First-principles data

CdZn2STe2 (C222), +1% biaxial strain in the (001) plane by MACE-MPA-0 (machine-learned potential) -> strain energy E_s 0.933 meV atom⁻¹, mean biaxial stress (tension positive) 0.587 GPa